Calculated properties

* SiH₃OC(CF₃)(CHC(CF₃)(O))(ads) on Cu(111): detailed balance with unit sticking on rev-vdW-DF2 (remark: this method missed its lab check on binding energies) log10(k_des/s⁻¹) at 200 °C 10.5, log10(k_des/s⁻¹) at 300 °C 11.9, log10(k_des/s⁻¹) at 400 °C 12.9
* cyclo[CH₂CH₂CH₂CH₂CH₂CH₂] adsorbate on the Si-terminated (110) surface of Mo₃Si: detailed balance with unit sticking on optB88-vdW//rev-vdW-DF2 (remark: the same calculation in rev-vdW-DF2 missed its lab check on binding energies) log10(k_des/s⁻¹) at 200 °C 9.3, log10(k_des/s⁻¹) at 300 °C 10.3, log10(k_des/s⁻¹) at 400 °C 11.0
* Cl atom adsorbed on the Si/Ti-terminated (0001) surface of Ti₅Si₃: detailed balance with unit sticking on rev-vdW-DF2 (remark: this method missed its lab check on binding energies; the program warned about an electronic state) log10(k_des/s⁻¹) at 200 °C -39.2, log10(k_des/s⁻¹) at 300 °C -29.8, log10(k_des/s⁻¹) at 400 °C -23.2
* Ir(MeCp)(cod) adsorbed on Ir(111), cod: 1,5-cyclooctadiene: detailed balance with unit sticking on rev-vdW-DF2 (remark: this method missed its lab check on binding energies) log10(k_des/s⁻¹) at 200 °C 4.1, log10(k_des/s⁻¹) at 300 °C 6.5, log10(k_des/s⁻¹) at 400 °C 8.2
* Si₃H₈ on the Si-terminated IrSi(011) surface (axes b < a < c): detailed balance with unit sticking on optB88-vdW//rev-vdW-DF2 (remark: the same calculation in rev-vdW-DF2 missed its lab check on binding energies; some starts fell apart, so it may be short-lived) log10(k_des/s⁻¹) at 200 °C 10.4, log10(k_des/s⁻¹) at 300 °C 11.5, log10(k_des/s⁻¹) at 400 °C 12.2
* SiH3N(C(CH3)(NCH3))(CH3) adsorbed on Ni/Si-terminated NiSi(111): detailed balance with unit sticking on optB88-vdW//rev-vdW-DF2 (remark: the same calculation in rev-vdW-DF2 missed its lab check on binding energies; some starts fell apart, so it may be short-lived) log10(k_des/s⁻¹) at 200 °C -2.5, log10(k_des/s⁻¹) at 300 °C 1.6, log10(k_des/s⁻¹) at 400 °C 4.5
* O₂ on Ni-terminated delta-Ni₂Si(100) (axes b < a < c): detailed balance with unit sticking on optB88-vdW//rev-vdW-DF2 (remark: the same calculation in rev-vdW-DF2 missed its lab check on binding energies; some starts fell apart, so it may be short-lived) log10(k_des/s⁻¹) at 200 °C -3.0, log10(k_des/s⁻¹) at 300 °C 0.3, log10(k_des/s⁻¹) at 400 °C 2.6
* CH₃ adsorbed on the Al/Ni-terminated NiAl(110) surface: detailed balance with unit sticking on RPBE//rev-vdW-DF2 (remark: the same calculation in rev-vdW-DF2 missed its lab check on binding energies) log10(k_des/s⁻¹) at 200 °C 5.5, log10(k_des/s⁻¹) at 300 °C 7.4, log10(k_des/s⁻¹) at 400 °C 8.7
* MoOCl₄ adspecies on the Si termination of Mo₅Si₃(110): detailed balance with unit sticking on rev-vdW-DF2 (remark: this method missed its lab check on binding energies) log10(k_des/s⁻¹) at 200 °C -17.6, log10(k_des/s⁻¹) at 300 °C -11.3, log10(k_des/s⁻¹) at 400 °C -6.9
* Al(C₂H₅)₂I adsorbed on the Al/Sc-terminated Al₃Sc(111) surface: detailed balance with unit sticking on RPBE//rev-vdW-DF2 (remark: the same calculation in rev-vdW-DF2 missed its lab check on binding energies; an adsorbate has partly split; some starts fell apart, so it may be short-lived) log10(k_des/s⁻¹) at 200 °C 11.3, log10(k_des/s⁻¹) at 300 °C 12.4, log10(k_des/s⁻¹) at 400 °C 13.2
* CH₂CHCCH adsorbed on the Al/Rh-terminated RhAl(110) surface: detailed balance with unit sticking on RPBE//rev-vdW-DF2 (remark: the same calculation in rev-vdW-DF2 missed its lab check on binding energies) log10(k_des/s⁻¹) at 200 °C 6.8, log10(k_des/s⁻¹) at 300 °C 8.9, log10(k_des/s⁻¹) at 400 °C 10.4
* adsorbed Al(CH₃)₂Cl on Ru(0001): detailed balance with unit sticking on rev-vdW-DF2 (remark: this method missed its lab check on binding energies; some starts fell apart, so it may be short-lived) log10(k_des/s⁻¹) at 200 °C -1.3, log10(k_des/s⁻¹) at 300 °C 2.1, log10(k_des/s⁻¹) at 400 °C 4.4